First-principles data

PBEsol predicts that the (100) surface plane of tetragonal ordered In0.8Al0.2Sb [I-4m2] (9.1 Å thick layer) has an electron affinity (EA) of 3.92 eV. TM predicts that a neutral oxygen interstitial defect (O_i) in monoclinic Pt7Ta [C2/m] (32-atom host supercell) has a DOS within ~0.4 eV of EF of 0.763 states/eV per atom. r2SCAN predicts that the (010) surface plane of orthorhombic Ni12Co5Fe [Cmmm] (10.5 Å thick layer) has a nearest-neighbor distance averaged over all atoms of 2.424 Å, a distance between the top and bottom atomic planes of the slab of 8.679 Å and a shortest interatomic distance of 2.408 Å. HSE06 gives tetragonal Al2In2PAs3 [P-4m2] a calculated maximum bandgap in the neighbourhood of the Fermi energy of 1.683 eV and a calculated highest occupied to lowest unoccupied eigenvalue gap of 1.683 eV.